Calculated properties

When the net reaction MoO2Br2(g) + 5SiH2Cl2(g) = MoSi2(s) + SiBr2(g) + 2SiO(g) + 10HCl(g) is calculated with ωB97M-V with measured sublimation enthalpies and rev-vdW-DF2's formation energy of the solid (remark: this method missed its lab check), the ΔH_298K for the reaction is 7.62 eV.
When the gas-phase dissociation InMe2Br⁻ → InMe2⁻ + Br is calculated with ωB97M-V//ωB97X-D3(BJ) (remark: not checked against measurements), the fragmentation energy at 0 K is 3.41 eV.
We ran PBEsol on HSE06 geometries on Mn on Zn's site in wurtzite ZnO [P63mc] (charge +1, spin 2, about Cs symmetry, nucleus: Zn with 4 O at 1.95 to 2.00 Å, 3.28 Å from the atom with the most spin) and found that its ⁶⁷Zn quadrupolar coupling constant CQ is 10.9 MHz and its Voronoi atomic spin population ρ is 0.008 electrons.
When an O atom (bonded to 1 In and 2 Ga; 3.18 Å from the defect) at an O vacancy holding one H (charge -1; as H on metal; the missing O was bonded to 3 Ga; nearest metals Ga at 1.4 Å, Zn at 2.0 Å, Ga at 2.3 Å, Zn at 3.0 Å and Ga at 3.2 Å) in In-Ga-Zn oxide (amorphous, 1:2:1 metal atomic ratio) is calculated with HSE06 on r²SCAN geometries (remark: such values missed their lab check; a learned potential made the glass; metals trap two of the electrons, and in HSE06 such forms are almost never as stable as charge +1), the nuclear quadrupole coupling constant C_Q of ¹⁷O is 3.66 MHz.
We ran r²SCAN+rVV10 on the band of the wag of SiH2 bonded to Ge and Si (mixed with the twist of SiH2 bonded to Ge and Si; one mode per cell) at the reacting site after the step Si2H6(g) → Si2H5* + H* (at the two atoms of one dimer (bare Si and bare Ge)) on clean 2×1-reconstructed Si(001) surface (slab model with a cell area of 2.4 nm²) (remark: the product may have lower forms) and found that its ω_harm is 641 cm^-1.
We ran PBE0-D3(BJ)//ωB97X-D3(BJ) on gaseous Ni(MeCp) (name: (methylcyclopentadienyl)nickel) (remark: not checked against measurements) and found that its EA_vert is 0.68 eV.
We ran ωB97M-V//ωB97X-D3(BJ) on the dissociation of rearranged GeHI3⁺ into GeI3⁺ and H in the gas phase (remark: not checked against measurements) and found that its fragmentation energy at 0 K is 1.42 eV.
We ran ωB97X-D3(BJ) on the abstraction InF3(g) + SiCl3(g) → InF2(g) + SiCl3F(g) and found that its molar reaction entropy ΔrS at T = 298 K and p = 1 bar is -6.3 J/(mol K) and its change in zero-point energy on reaction is 3.4 kJ mol⁻¹.
When the reaction Hf(NH3)Cl2* → Hf(NH2)Cl2* + H* on Hf/N-terminated HfN(100) is calculated with RPBE//rev-vdW-DF2 (remark: the program warned about an electronic state; the barrier may be too low, as DFT didn't follow the whole path), the transition-state energy relative to the adsorbed reactant is 0.69 eV.
We ran r²SCAN ΔSCF on a Ga atom (neighbours O at 1.87, 1.87 and 1.89 Å; H at 1.54 Å; nearest metal In at 3.00 Å; 1.54 Å from the defect) at interstitial H (charge -1; as H on metal; nearest metals Ga at 1.5 Å, In at 2.3 Å, In at 2.9 Å, In at 3.1 Å and In at 3.3 Å) in In-Ga-Zn oxide (amorphous, 2:1:1 metal atomic ratio) (remark: not checked against measurements; a learned potential made the glass; usually not the lowest form at this charge; includes a lasting rearrangement of the glass; without the cell's charged background, about 0.2 eV higher per unit of positive charge) and found that its ΔBE(Ga 2p) relative to the Ga mean in the defect-free film is 0.28 eV.
We ran PBE0-D3(BJ)//ωB97X-D3(BJ) on Cl atom loss from gaseous CFCl2I to form CFClI (remark: not checked against measurements) and found that its ΔE_diss(0 K) is 3.05 eV.
When an O atom (bonded to 2 In and 2 Zn; 3.62 Å from the defect) at an O vacancy holding one H (charge +1; as H on metal; the missing O was bonded to 2 Ga and 1 Zn; nearest metals Ga at 1.8 Å, Ga at 2.0 Å, Zn at 2.7 Å, Zn at 2.9 Å and Zn at 3.2 Å) in amorphous InGaZnO4 generated with a cooling rate of 3 K/ps is calculated with LAK on r²SCAN geometries (remark: such values missed their lab check; a learned potential made the glass), the nuclear quadrupole coupling constant C_Q of ¹⁷O is -1.35 MHz.
When a free-standing (-101) film of 8 cation layers cut from monoclinic (P21/c) HfO2 (with 3 × (O added as a peroxide) on each face per 35 Å² cell) is calculated with r²SCAN+rVV10 (remark: the same calculation in HSE06 missed its lab check; the k-mesh can miss a band edge), the IE from the bulk valence band edge (two-face mean) is 8.45 eV.
When the O_i-v_Si complex in 4H-silicon carbide [P63mc, hexagonal] (4H polytype, charge +1, spin 1/2, on the hexagonal site of Si, about Cs symmetry, nucleus: Si with 4 C at 1.87 to 1.90 Å, 4.57 Å from the atom with the most spin, mean of 2 alike) is calculated with DD-PBE0 on HSE06 geometries (remark: a lower, rearranged state exists; the isotropic part lacks core polarization), the Fermi-contact hyperfine coupling a for silicon-29 is -9.79 MHz and the ²⁹Si anisotropic hyperfine parameter b (with A∥ = a + 2b) is -1.31 MHz.
We ran r²SCAN with HSE06 band edges on a Co_Ti center in tetragonal barium titanate [P4mm, tetragonal] (remark: the perfect host is probably unstable at 0 K; a charge may not be stable; this method missed its lab check) and found that its lowest stable charge state is -3 e.
We ran r²SCAN+rVV10 on wurtzite GaN doped with 16.7% Gd on the cation sites ((0001) film, +1% epitaxial strain, one Ga40Gd8N48 SQS supercell) (remark: not checked against measurements) and found that its static relative permittivity εr normal to c at constant strain is 11.11 and its ε33^S (static) is 12.99.
When Rh(cyclo[C(CH2)CHCHCHCH])(chd) adsorbed on Rh(111) (chd: 1,3-cyclohexadiene) is calculated with optB88-vdW//rev-vdW-DF2 (remark: the same calculation in rev-vdW-DF2 missed its lab check), the formation energy, ΔE_form, using solid Rh, CH4 gas and H2 gas as references is 10.03 eV.
We ran DFT (LDA) on the tetragonal (P42/nmc) phase of ZrO2 doped with La on 6.25% of cation sites, with 1.56% of the O sites vacant for charge compensation (-2% biaxial strain relative to the polar phase's (111) plane, lowest-energy orientation for this phase, one Zr30La2O63 SQS cell) (remark: the same calculation in r2SCAN+rVV10 missed its lab check; functionals disagree widely) and found that its ⟨ε^S⟩, static relative permittivity is 78.7, its static ε^S33 in the film frame, fourfold axis at ~55° to the film normal is 102.0, its smallest principal component of the clamped static dielectric tensor is 29.0, its intermediate principal value of the clamped static dielectric tensor is 72.9 and its largest principal static dielectric constant at fixed strain is 134.1.
We ran DFT-HSE06 on intact Si–O bond near the amorphous SiO2/amorphous InGaZnO4 interface (0.1 Å into the amorphous InGaZnO4 from interface 2, total charge 0, reaction: Si-O + H2O → Si-OH + H-O) (remark: one path at one site in one model; the products have a lower arrangement; not checked against measurements) and found that its activation energy of the reverse reaction is 1.04 eV and its ΔE_rxn is 0.47 eV.
We ran r²SCAN on r²SCAN+rVV10 geometries on a surface Mo atom (bonded to 2 O and 10 Mo, and to Cl of the adsorbate; 1.1 Å below the adsorbate-free surface's top heavy atom) beside intact adsorbed AlMe2Cl on half-monolayer (2×1) phase of O in triply coordinated sites on Mo(110) (0.89 nm⁻² coverage) (remark: at best metastable, as a reacted form is lower) and found that its Q_Bader of Mo (ground state) is 0.63 e and its QTAIM charge of Mo in the presence of the core hole, including the hole's charge is 0.18 e.
We ran r²SCAN+rVV10 on wurtzite AlN doped with 33.3% In on the cation sites ((0001) film, -1% epitaxial strain, one Al32In16N48 SQS supercell) and found that its CN_eff(Al) is 4.0, its average bond length of Al is 1.899 angstrom, its CN_eff(In) is 4.0, its average bond length of In is 2.118 angstrom, its CN_eff(N) is 3.7 and its average bond length of N is 1.942 angstrom.
When rock salt-type GaN:Y (8.33% of cations) (zero stress, one Ga44Y4N48 special quasirandom structure (SQS)) is calculated with DFT (LDA) (remark: the same calculation in HSE06 missed its lab check), the calculated bandgap energy (counting any defect levels) is 0.65 eV.
We ran rev-vdW-DF2 on the reaction Ru(OH)F4* → RuF4* + OH* on Ru(0001) (remark: this method puts whole depositions too far uphill) and found that its ΔE_rxn (species adsorbed separately) is -0.18 eV.
We ran B3LYP-D4/C-PCM on the transition state in the aqueous cleavage of the Ge-H bond of Ge(SiH3)3-H (a cluster model of SiGe) by water (3 further explicit waters, in pure water, direct path with no adduct; at this point: Ge-O forms, Ge-H breaks and H transfer) and found that its Ge–H distance to the leaving group is 1.800 angstrom, its magnitude of the imaginary vibrational frequency is 142 cm^-1, its forming Ge–O bond distance is 2.109 angstrom and its attack angle relative to the bond to the leaving group is 177 deg.